Calculated properties

Ge dangling bond (backed by two Si and one Ge) with N in place of the Ge near the interface of SiO2 on relaxed Si0.5Ge0.5(001), d_int = 0.5 Å (in Si0.5Ge0.5, from interface #2)
functional: DFT-r2SCAN
remark: one site in one model; shallow levels aren't counted
equilibrium charge state with EF = E_VBM of Si0.5Ge0.5: 0.00 e
thermodynamically stable charge state at EF = E_CBM in Si0.5Ge0.5: -1 e